With r2SCAN, we obtain for Ca₃Au₂Zn (P4/mmm) a wavelength at the reflectance minimum of 490 nm and a reflectance at the dip minimum of 35 %. With r2SCAN, we obtain for Ti6IrTe2 (P-62m) a wavelength at the reflectance minimum of 490 nm and a reflectance at the dip minimum of 50 %. With r2SCAN, we obtain for Ca₂Ni₄GeSi (P3̄m1) a wavelength at the reflectance minimum of 530 nm and a reflectance at the dip minimum of 42 %. With r2SCAN, we obtain for SrRh₂Ga₂ (I4/mmm) a wavelength at the reflectance minimum of 480 nm and a reflectance at the dip minimum of 48 %. With r2SCAN, we obtain for SrNiZrS₃ (Cmcm) a wavelength at the reflectance minimum of 390 nm and a reflectance at the dip minimum of 23 %. With r2SCAN, we obtain for B2 RuGa (Pm-3m) a wavelength at the reflectance minimum of 610 nm and a reflectance at the dip minimum of 23 %. With r2SCAN, we obtain for EuGdH₄ (P4/mmm) a wavelength at the reflectance minimum of 430 nm and a reflectance at the dip minimum of 13 %. With r2SCAN, we obtain for Y₂ZnAl₃ (Fmmm) a wavelength at the reflectance minimum of 540 nm and a reflectance at the dip minimum of 45 %.